Computed values

[r2SCAN] amorphous InGaZnO4, H atom (neighbours Ga at 1.62 Å (which has 3 O), In at 2.21 Å (5 O); nearest O at 2.58 and 2.97 Å) at an O vacancy holding one H (charge +1; as H on metal; the missing O was bonded to 2 In and 1 Ga; nearest metals Ga at 1.8 Å, In at 2.2 Å, In at 3.0 Å, Ga at 3.7 Å and Ga at 3.7 Å) (remark: such values missed their lab check, which had only other elements; a learned potential made the glass): quadrupolar coupling C_Q(²H) = 0.060 MHz, electric field gradient asymmetry parameter = 0.35